## rhombohedral YAlO₃ [R32], uniaxial strain ε = +1.2% along [11̄00]
PBE results
effective mass of electrons: 0.50 m_e

## orthorhombic ordered Ge₀.₅Si₀.₅O₂ [Ima2], at 3 GPa
revTPSS results
effective mass of electrons: 0.52 m_e

## In₂SbI, atomically thin sheet
RPBE results
effective mass of electrons: 0.09 m_e

## rhombohedral ordered Mg₀.₅Cd₀.₅S [R3̄m]
TASK results
effective mass of electrons: 0.35 m_e

## orthorhombic LiAlSe₂ [Pna2₁]
WC results
effective mass of electrons: 0.25 m_e

## rocksalt CsBr
LDA results
effective mass of electrons: 0.36 m_e

## CuAu-I Ga₀.₅Al₀.₅As, -1.5% (001) biaxial strain
rSCAN results
effective mass of electrons: 0.16 m_e

## MgZnSi2N4 [Pc], +1.2% uniaxial strain along [010]
PBEsol results
effective mass of electrons: 0.34 m_e

## In3GaSe3S [P3m1]
r2SCAN+D3(BJ) results
effective mass of electrons: 0.13 m_e

## trigonal PbSc₄Te₇ [P3̄m1]
LDA results
effective mass of electrons: 0.79 m_e

## monoclinic ordered Sc₀.₅In₀.₅N [Cm]
PBEsol results
effective mass of electrons: 0.47 m_e

## hexagonal PF₅ [P6₃/mmc], +2.25% shear, axes [11̄00] and [0001]
PBEsol+D3(BJ) results
effective mass of electrons: 0.88 m_e

## monoclinic ordered W₀.₅Mo₀.₅S₁.₇₅Se₀.₂₅ [Pm], -1% (001) biaxial strain
GFN1-xTB (tight binding) results
remark: doubtful: it relaxed to a cell whose proportions differ from the given one's by over 8%
effective mass of electrons: 0.90 m_e

## tetragonal TiO₂ [I4₁/amd], constrained to the HfO₂ lattice
PBE results
effective mass of electrons: 0.79 m_e
measured: unstrained TiO2 (anatase, I41/amd): electron mass = 1 m_e (smallest effective mass, slightly oxygen-deficient)

## monoclinic ordered Sn₀.₂₅Ge₀.₂₅Si₀.₅O₂ [C2]
PBE results
effective mass of electrons: 0.61 m_e

## rhombohedral KSbO₂ [R3̄m]
SCAN results
remark: doubtful: the gap is so narrow that the bands may be inverted
effective mass of electrons: 0.37 m_e

## NaLaHfTiO6 [F-43m]
r2SCAN results
remark: doubtful
effective mass of electrons: 0.67 m_e

## tetragonal Ga₃B₂N₅ [I4̄m2]
LDA results
effective mass of electrons: 0.39 m_e

## monoclinic ordered Sb₂Se₁.₅Te₁.₅ [Pm], uniaxial strain ε = -2% along [100]
PBE+D3(BJ) results
remark: doubtful: the gap is so narrow that the bands may be inverted
effective mass of electrons: 0.31 m_e

## rhombohedral LiCoOSe [R3m]
r2SCAN results
effective mass of electrons: 2.10 m_e

## orthorhombic ordered Hf₀.₂₅Zr₀.₂₅Ti₀.₅O₂ [Pmm2], +4.5% shear, axes [001] and [010]
r2SCAN+D3(BJ)-ATM results
effective mass of electrons: 0.81 m_e

## matlockite-type YOCl, +3% (001) biaxial strain
mBJ results
effective mass of electrons: 0.93 m_e

## GaTe, atomically thin sheet, under an in-plane biaxial strain of +1%
LDA results
effective mass of electrons: 0.26 m_e

## hexagonal Ba₅As₃H [P6₃/mcm], constrained to the Sr₅As₃H lattice
LDA results
remark: doubtful
effective mass of electrons: 0.21 m_e